Simulation summary

formula, case, method, remark, vertical charge transition level above the VBM of amorphous InGa3Zn2O8 (charge 0 → -1) [eV], reorganisation energy released in charge state -1 after vertical charge transition from 0 [eV], vertical charge transition level above the VBM of amorphous InGa3Zn2O8 (charge -1 → 0) [eV], reorganisation energy released in charge state 0 after vertical charge transition from -1 [eV], mass-weighted displacement ΔQ between charge states 0 and -1 [amu^½ Å]
O-site N near the a-HfO2/a-InGa3Zn2O8 interface, "1.9 Å into the amorphous HfO2 from interface 1, at a site bonded to 3 Hf + 1 Zn", HSE, one site in one model; a metastable level; this method missed its lab check, 3.40, 1.29, 1.02, 1.10, 4.2